## Y2IrSi (C2), Au replacing Ir, 1/7 substitution
DFT-LDA results
remark: doubtful: it includes the strain energy of another functional's geometry
substitutional energy: 0.1 eV

## Ta2WMoS8 (Imm2), O substituting for S (site 3 of 4), 1 in 16
rVV10 results
substitutional energy: -2.0 eV

## MgZnO2 (C222), In replacing Zn (site 2 of 2), 1/12 substitution
hybrid DFT (HSE06) results
remark: doubtful: it includes the strain energy of another functional's geometry
substitutional energy: 1.7 eV

## CdI2-type hafnium ditelluride, Fe replacing Hf, 1/9 substitution
DFT (r2SCAN) results
remark: doubtful: it includes the strain energy of another functional's geometry
substitutional energy: 3.4 eV